{"compound": "RuAl (CsCl prototype) with Al replaced by Ta at the Σ5 [001](310) STGB", "system": "1.18 solute atoms per nm²", "method": "DFT (r2SCAN)", "remark": "the solute's site lies off the boundary plane", "shortest tantalum-ruthenium distance [Å]": 2.58, "shortest tantalum-aluminum distance [Å]": 2.86, "Bader charge of the Ta solute [e]": 1.42, "change in grain boundary normal expansion with respect to the clean boundary [Å]": 0.05}
{"compound": "Ta at the (10-11)[1-210] symmetric tilt grain boundary in hcp Ru", "system": "substituting for Ru, 1.52 solute atoms per nm²", "method": "DFT (r2SCAN)", "shortest tantalum-ruthenium distance [Å]": 2.64, "Bader charge of the Ta solute [e]": 1.41, "change in grain boundary normal expansion with respect to the clean boundary [Å]": 0.03}